First-principles data

- Na3LiNb4N8 (R-3m): MACE-MPA-0 (machine-learned potential) (remark: doubtful: the cell and its end members may not have kept one structure) ΔH_mix relative to NaNbN2 (R-3m) and LiNbN2 (R-3m) 14.42 meV per atom